Simulation summary

Calculations on Si3H8* dissociation into SiH3SiH2SiH2* and H* on the Si-terminated (112) surface of tetragonal MoSi2 with 5.6 preadsorbed I atoms per nm² (cell cross-section 1.24 nm^2) with RPBE//rev-vdW-DF2 (remark: not checked against measurements; the surface itself rearranges; the layer rearranges into a higher form than its reference, and a lower one may exist; the search may have missed a lower arrangement of the layer) yield a reaction energy for separately adsorbed reactants and products of 0.99 eV.